DFT results

antipolar Pbca-ZrO2 with 3.12% of the host cations replaced by strontium and 1.56% of the oxygen sites left vacant to compensate, in-plane lattice fixed to the polar phase's (001) plane at +1% biaxial strain, most stable orientation of this phase, one Zr31SrO63 special quasirandom structure by DFT-PBEsol (remark: not checked against measurements) => calculated energy gap (counting any defect levels) 3.73 eV